Simulation summary

transition-state theory on r2SCAN+rVV10 gives the etch step (*O)2SiF(OH) + HF(g) + HF(g) → (*O)SiF2(OH) + *OH + HF(g) (HF breaking the Si-O back bond, with a second HF as the proton's relay) on silanol-terminated alpha-quartz SiO2 (0001) surface, 9.7 OH nm⁻², all geminal (1.44 nm² supercell) (remark: this method missed its lab check on barriers; a higher saddle may lie on the way; the saddle may be that of another motion) a log10 of the first-order rate constant in s⁻¹ for reaction of the adsorbed reactant at 25 °C of -15.4, a log10 of the first-order rate constant in s⁻¹ for reaction of the adsorbed reactant at 250 °C of -3.6 and a log10 of the first-order rate constant in s⁻¹ for reaction of the adsorbed reactant at 600 °C of 2.6. transition-state theory on r2SCAN+rVV10 predicts that the reaction GeH3SiH3(g) → GeH3* + SiH3* (dissociative adsorption) at two neighbouring rebonded atoms at a step's foot (bare Si and bare Si) on Si(001)-(2×1):H surface with SB steps of the rebonded type, bare only at the reaction site (4.73 nm² supercell) (remark: this method missed its lab check on barriers) has a log₁₀ of the first-order rate constant for reaction from the adsorbed state, in s⁻¹, at 800 °C of 11.3 and a log₁₀ of the first-order rate constant for reaction from the adsorbed state, in s⁻¹, at 1000 °C of 11.5.